First-principles data

crystal, system, functional, remark, result
amorphous InZnO_x (In/Zn = 1/2), "Zn atom (with a share of the trapped electrons; neighbours O at 1.96, 2.04 and 2.17 Å; nearest metal Zn at 2.48 Å; 4.04 Å from the defect) at interstitial H (charge -1; as a hydroxyl; nearest metals Zn at 2.5 Å, Zn at 2.6 Å, Zn at 2.6 Å, In at 2.7 Å and In at 2.7 Å)", DFT (r2SCAN), "not checked against measurements; a learned potential made the glass; it may ionize in a larger cell; metals trap two of the electrons, and in HSE06 such forms are almost never as stable as charge +1; includes a lasting rearrangement of the glass; without the cell's charged background, about 0.2 eV higher per unit of positive charge; with the core hole its sign may differ", "initial-state chemical shift of the Zn 1s binding energy from its mean in the defect-free film 1.03 eV; Zn 1s BE shift (initial state only, same atom, defective minus pristine) 0.80 eV"
parallel bilayer GaS sliding from the AbbA BccB to the AbbA CaaC configuration, "at 1 GPa vertical pressure, sites listed from the bottom up, capitals for anions", r²SCAN+rVV10, not checked against measurements, FK-model line energy of a shear stacking boundary 0.899 eV/nm; formation energy of a tensile domain wall within the FK model 1.454 eV/nm; Frenkel–Kontorova width of a tensile-type domain wall 5.90 nm